First-principles data

Q: What does PBEsol give for MnRh5 (Cmmm)?
A: The ΔHf is -0.1 eV atom⁻¹.

Q: What does MS2 give for IrCoSi (P4/nmm) (remark: doubtful: a missing or small moment may come from starting with too little spin, or none)?
A: The DOS within ~0.4 eV of EF is 0.936 states/eV per atom.